First-principles data

r2SCAN+rVV10 run on Ge4Te3Se (R3m, No. 160) finished: hole mass (in the ab plane) = 0.19 m_e, hole mass (along c) = 0.22 m_e
r2SCAN+rVV10 run on AsN2H6 (P-1) finished: hole mass (along a) = 0.090 m_e, hole mass (at 6° from c) = 20 m_e, hole mass (at 5° from the normal to the ac plane) = 42 m_e
r²SCAN run on Bi2CuPtO6 (P21/c, No. 14) finished: hole mass (at 15° from c) = 2.4 m_e, hole mass (at 15° from the normal to the bc plane) = 3.0 m_e, hole mass (along b) = 3.5 m_e
r2SCAN+rVV10 run on BiAsSe3 (P21/m, No. 11) finished: hole mass (at 6° from the normal to the ab plane) = 0.27 m_e, hole mass (along b) = 0.32 m_e, hole mass (at 6° from a) = 0.66 m_e
r2SCAN+U run on SrCo2F6 (P-31m) finished: hole mass (in the ab plane) = 15 m_e
r2SCAN+rVV10 run on La2SeS2 (Immm, No. 71) finished: hole mass (along b) = 0.33 m_e, hole mass (along a) = 2.8 m_e, hole mass (along c) = 3.7 m_e
r²SCAN run on olivine-type Cd2GeO4 (Pnma) finished: hole mass (along b) = 1.1 m_e, hole mass (along c) = 4.2 m_e, hole mass (along a) = 7.4 m_e
r2SCAN+U run on CaFeV(P2O7)2 (P1, No. 1) finished: hole mass (at 3° from a) = 7.0 m_e, hole mass (at 18° from [1−11]) = 46 m_e
r2SCAN+U run on GaAlCrF6 (C2, No. 5) finished: hole mass (at 20° from a) = 24 m_e, hole mass (along b) = 26 m_e
r2SCAN+rVV10 run on ZnBeTe2 (I-42d, No. 122) finished: hole mass (in the ab plane) = 0.46 m_e, hole mass (along c) = 0.46 m_e
r2SCAN+rVV10 run on C12H12Cl3NO2 (P-1, No. 2) finished: hole mass (at 12° from [1−10]) = 3.5 m_e, hole mass (at 21° from a) = 26 m_e
r2SCAN+rVV10 run on Hg2BrF3 (C2/m, No. 12) finished: hole mass (at 9° from [10−1]) = 3.2 m_e, hole mass (along b) = 4.2 m_e, hole mass (at 15° from [101]) = 5.8 m_e
r2SCAN+rVV10 run on C6H6AsBrO3 (P21/c) finished: hole mass (at 3° from [101]) = 2.2 m_e, hole mass (along b) = 9.9 m_e, hole mass (at 8° from [10−1]) = 49 m_e
r2SCAN+rVV10 run on BaPTe3 (P21/c, No. 14) finished: hole mass (along c) = 0.94 m_e, hole mass (along b) = 1.5 m_e, hole mass (normal to the bc plane) = 2.1 m_e
r²SCAN run on Sc3RhO6 (R-3, No. 148) finished: hole mass (in the ab plane) = 3.4 m_e, hole mass (along c) = 4.8 m_e
r²SCAN run on Na5MnS4 (Pmmn, No. 59) finished: hole mass (along a) = 0.87 m_e, hole mass (along b) = 3.9 m_e, hole mass (along c) = 23 m_e
r²SCAN run on LiSrC3O3N3 (C2/c, No. 15) finished: hole mass (at 5° from c) = 3.3 m_e, hole mass (along b) = 9.3 m_e, hole mass (at 5° from the normal to the bc plane) = 11 m_e
r²SCAN run on Ba2ScGaO5 (Imma, No. 74) finished: hole mass (along a) = 0.59 m_e, hole mass (along c) = 1.4 m_e
r²SCAN run on CsBa2Zn2F9 (R3m, No. 160) finished: hole mass (in the ab plane) = 5.6 m_e
r2SCAN+rVV10 run on Pb2YPaS6 (R3, No. 146) finished: hole mass (in the ab plane) = 3.0 m_e, hole mass (along c) = 2.6 m_e
r²SCAN run on Ca2Tc3O8 (C2/m, No. 12) finished: hole mass (at 3° from c) = 7.3 m_e, hole mass (along b) = 20 m_e, hole mass (at 3° from the normal to the bc plane) = 23 m_e
r2SCAN+U run on Be3Fe4Si3O12Se (P2) finished: hole mass (at 2° from [101]) = 24 m_e, hole mass (along b) = 29 m_e, hole mass (at 2° from [10−1]) = 43 m_e
r2SCAN+rVV10 run on Rb3TiBr7 (Cm, No. 8) finished: hole mass (along [101]) = 2.5 m_e, hole mass (along b) = 8.6 m_e, hole mass (at 4° from [10−1]) = 9.8 m_e
r2SCAN+rVV10 run on C14H12N4PbS2 (Pc, No. 7) finished: hole mass (along b) = 2.2 m_e, hole mass (at 12° from the normal to the ab plane) = 15 m_e, hole mass (at 12° from a) = 23 m_e
r²SCAN run on CsNa2GaF6 (R3) finished: hole mass (in the ab plane) = 16 m_e, hole mass (along c) = 10 m_e
r2SCAN+rVV10 run on C12H15FN2O4 (C2) finished: hole mass (along a) = 16 m_e, hole mass (normal to the ab plane) = 31 m_e
r2SCAN+rVV10 run on Ba6BiP3 (P21/m, No. 11) finished: hole mass (along b) = 0.20 m_e, hole mass (at 13° from the normal to the ab plane) = 2.5 m_e, hole mass (at 13° from a) = 4.3 m_e
r²SCAN run on CmBS3 (Pna21, No. 33) finished: hole mass (along c) = 1.3 m_e, hole mass (along a) = 4.0 m_e, hole mass (along b) = 5.3 m_e
r2SCAN+U run on FeOF (P21/c) finished: hole mass (at 2° from the normal to the ab plane) = 1.9 m_e, hole mass (along b) = 4.0 m_e, hole mass (at 2° from a) = 13 m_e
r²SCAN run on YAcPuO6 (P-31c, No. 163) finished: hole mass (in the ab plane) = 9.7 m_e, hole mass (along c) = 10 m_e
r2SCAN+rVV10 run on NH4AlBr4 (I41/a, No. 88) finished: hole mass (in the ab plane) = 4.1 m_e, hole mass (along c) = 7.8 m_e
r2SCAN+U+rVV10 run on CsBe2VCl8 (R-3, No. 148) finished: hole mass (in the ab plane) = 2.9 m_e, hole mass (along c) = 18 m_e